According to DFT (PBEsol), Au1 P1 Sr1 (I$\bar{4}$m2, tetragonal) has a density of states within about 0.2 eV of the Fermi level of 0.199 states/eV per atom, a shear modulus (Hill average) of 34.87 GPa, a Young's modulus (Hill average) of 90.57 GPa, an elastic constant C11 of 124.7 GPa, an elastic constant C12 of 39.56 GPa and an elastic constant C13 of 49.04 GPa.

According to HSE06 hybrid DFT, a (010)-oriented Ba1 Fe1 O5 Sr2 surface (Immm, orthorhombic) (8.8 Å film) has a density of states within about 0.2 eV of the Fermi level of 0.045 states/eV per atom, a spin polarisation near the Fermi level of -23.47 % and a largest spin moment on one atom of 4.014 μB.

At the HSE06 hybrid DFT level, a (100)-oriented Hf1 Mg1 Pt2 Sr1 surface (I$\bar{4}$m2, tetragonal) (8.7 Å film) shows a density of states within about 0.2 eV of the Fermi level of 0.594 states/eV per atom.

At the GAM level, ScTiSnN (P63mc) shows a density of states within about 0.2 eV of the Fermi level of 0.486 states/eV per atom.